[r²SCAN+rVV10] Ru(0001)-(2×2) with 0.25 ML of O in hcp sites, Cl atom (bonded to 3 Ru of the surface; one of 2 alike) of reacted Si2Cl6 (split into Cl4Si2 (on O and Ru) and 2 × Cl (on Ru)), adsorbed at a surface density of 0.99 × 10¹⁴ per cm² (remark: other products may be lower): length of the shortest bond from chlorine to surface ruthenium = 2.44 Å, distance from Cl to the farthest surface Ru atom bonded to it = 2.57 Å, z − z(top heavy atom of the adsorbate-free surface) = 0.8 Å
[HSE06] tetragonal (P42/nmc) Hf0.5Zr0.5O2 with Y on 6.25% of the cation sites, compensating vacancies on 1.56% of the O sites and uncompensated vacancies on 1.56% of the O sites, stress-free, one quasi-random Hf15Zr15Y2O62 cell (remark: the same calculation in r2SCAN+rVV10 missed its lab check; functionals disagree widely): average clamped static dielectric constant = 46.6, lowest principal static κ at fixed strain = 21.1, intermediate principal static κ at fixed strain = 54.1, highest principal static relative permittivity at constant strain = 64.7
[r²SCAN ΔSCF on HSE06 geometries] ZnO(11-20) with an amorphous Al2O3 overlayer, Al atom (bonded to 4 O at 1.77 to 1.79 Å; 0.8 Å into the amorphous Al2O3 from the interface) in a stack (remark: atoms' shifts narrowly missed their lab check; one small model of the interface; the frozen core made Al's shifts 12% off in test molecules): aluminum 2p binding energy minus its average over the interior of the amorphous Al2O3 layer = -0.13 eV
[transition-state theory on ωB97M-V//PBE0-D3(BJ)] gas-phase reaction RuCpEt(CO)2 + HF → RuEtF(CO)2 + CpH (remark: not checked against measurements; the saddle lies below the separated products; the barrier from the reactants' complex may be much higher): lg(k′/s⁻¹) at 200 °C and 100 Pa coreactant partial pressure, pseudo-first-order = -9.6, lg(k′/s⁻¹) at 300 °C and 100 Pa coreactant partial pressure, pseudo-first-order = -7.5, lg(k′/s⁻¹) at 400 °C and 100 Pa coreactant partial pressure, pseudo-first-order = -6.0
[r²SCAN-D4//ωB97X-D3(BJ)] the gas-phase dissociative ionization e⁻ + MoO2Cl(NH2) → MoOCl(NH2)⁺ + O + 2 e⁻ (remark: not checked against measurements): thermochemical threshold at 0 K = 14.63 eV
[one-shot HSE06 on r²SCAN+rVV10 orbitals and geometries] vacuum-separated ZrO2 (100) slab containing 8 cation planes and constructed from the tetragonal structure (space group P42/nmc), 4 adsorbed H2O per face per 37 Å² surface unit cell, indices based on a 3.6 × 3.6 × 5.2 Å unit cell (remark: this method missed its lab check; some molecules are loosely bound and turn easily; sensitive to the arrangement of H; the k-mesh can miss a band edge): bulk-referenced ionization potential (average of the two surfaces) = 8.12 eV
[r2SCAN] rutile GeO2 in #136, complex of a germanium vacancy defect and an oxygen vacancy defect (VGe–VO), charge-state-specific ground-state geometry (remark: the supercell may bias an open shell's anisotropy; not checked against measurements): dE_f/dε_∥ ((001) biaxial strain, tension positive, charge state -1, EF = E_VBM) = -148 meV/%, strain derivative of the defect formation energy for uniaxial stress along [100] (tensile strain positive), charge state -1, EF at the VBM, minimum over defect orientations = -39 meV/%, maximum strain derivative of the defect formation energy over orientations, uniaxial tension along [100], charge state -1, Fermi level at the VBM = -39 meV/%
[harmonic transition-state theory on optB88-vdW//rev-vdW-DF2] NiCl(ads) → Ni(ads) + Cl(ads) on mixed Al/Ni-terminated NiAl(110) (remark: the same calculation in rev-vdW-DF2 missed its lab check on barriers): log10 of the forward rate coefficient in s⁻¹ at 200 °C = 8.0, log10 of the forward rate coefficient in s⁻¹ at 300 °C = 8.8, log10 of the forward rate coefficient in s⁻¹ at 400 °C = 9.4, log10(k_rev/s⁻¹) at 300 °C, per site at unit coverages = 12.4
[r²SCAN with HSE06 band edges] wurtzite GaN in #186, bismuth dopant on a gallium site (BiGa), at the chemical-potential limit giving the lowest formation energy, Δμ(Bi) = 0 eV, Δμ(Ga) = -0.27 eV (elemental references) (remark: not checked against measurements): E_f(q = +2, EF = E_VBM) = 1.59 eV, E_f(q = +1, EF = E_VBM) = 2.82 eV, E_f(q = 0, EF = E_VBM) = 4.78 eV, formation energy (EF = Eg/2) = 4.43 eV
[binary-encounter-Bethe (BEB) theory on Hartree-Fock orbitals with an ωB97M-V threshold] gaseous CF2=C=CF2, name: tetrafluoroallene (remark: not checked against measurements): total electron-impact ionization cross section Q_ion(12 eV) = 0.188 Å², total electron-impact ionization cross section Q_ion(15 eV) = 0.719 Å², total electron-impact ionization cross section Q_ion(20 eV) = 1.51 Å², total electron-impact ionization cross section Q_ion(30 eV) = 3.75 Å², total electron-impact ionization cross section Q_ion(50 eV) = 6.53 Å², total electron-impact ionization cross section Q_ion(70 eV) = 7.71 Å²
[B2GP-PLYP-D3(BJ)//ωB97X-D3(BJ)] gas-phase dissociative ionization e⁻ + SnMe3(CH2Ph) → SnMe2(CH2Ph)⁺ + CH3 + 2 e⁻ (remark: not checked against measurements): thermochemical threshold at 0 K = 8.88 eV
[rev-vdW-DF2] Mo-site Nb in free-standing 2H-MoSe2 single layer (remark: such values missed their lab check): acceptor ionization energy (0/−1) = 0.42 eV, (0/−1) acceptor level below the conduction band = 1.08 eV, ε(0/-1) vs. vacuum = -5.12 eV